amorphous InGaZnO4 of low density (4.75 g/cm³), O atom (bonded to 2 In, 1 Ga and 1 Zn; 3.58 Å from the defect) at interstitial H (charge -1; as a hydroxyl; nearest metals Ga at 2.4 Å, Zn at 2.6 Å, In at 2.8 Å, Zn at 3.3 Å and Zn at 3.4 Å) / LAK on r2SCAN geometries (remark: such values missed their lab check; a learned potential made the glass; metals trap two of the electrons, and in HSE06 such forms are almost never as stable as charge +1; includes a lasting rearrangement of the glass; the sign means little, as η is near 1) / quadrupole coupling C_Q of ¹⁷O 2.15 MHz